First-principles data

At the r2SCANh level, Al2B3P4As [R3m] shows a calculated minimum direct band gap of 2.278 eV. At the OFR2 level, trigonal Mo$_{2}$W$_{2}$TaC$_{5}$ [No. 156] shows a V/N of 11 Å³ per atom. According to WC, cubic Zn$_{2}$PdHf [No. 216] has a ΔH$_{f}$ of -0.5 eV per atom. According to BLYP, NaCoF6 [R-3] has a V/N of 14 Å³ per atom. At the PBEsol level, orthorhombic InPdTa [No. 63] shows a ΔH$_{f}$ of -0.2 eV per atom. At the PBEsol level, tetragonal AuZn$_{2}$Y$_{2}$Ca [No. 107] shows a frequency of the lowest Γ-point optical mode (negative values denote imaginary frequencies) of 29.83 cm-1. At the LDA level, tetragonal Cu$_{2}$V$_{3}$ [No. 139] (pressure: 6 GPa) shows a density of states N(E) averaged over approximately E$_{F}$ ± 0.2 eV of 0.694 states/eV per atom. According to r2SCAN, cubic Cu$_{4}$LiNb [No. 216] (with the lattice vectors of NbPdCu$_{4}$) has a dimensionless electron–phonon coupling λ$_{el}$-ph of 0.577 and an electronic mean free path at T = 300 K of 2.917 nm.